Calculations on the etch step *In + *OH + HF(g) + HF(g) → *In-F + HF(g) + H2O(g) (HF turning OH into H2O, with a second HF as the proton's relay) on hydroxylated bixbyite In2O3(111), with 3.4 bridging OH per nm² (1.78 nm² cell) with r2SCAN+rVV10 (remark: the saddle covers only a later part of the step; the saddle may be that of another motion; charges from the smooth valence density) yield an AIM atomic charge of the reacting O at the TS geometry of -1.29 e.

With B3LYP-D4/C-PCM, we obtain for the first transition state in the aqueous cleavage of the Ga-O bond of Ga(OH)2(H2O)-OGa(OH)2(H2O) (a cluster model of Ga2O3) by oxalic acid (3 further explicit waters, etchant at 1 mol/L, a path on which the metal first binds the new group; at this point: Ga-O forms) a forming Ga–O bond distance of 2.353 Å.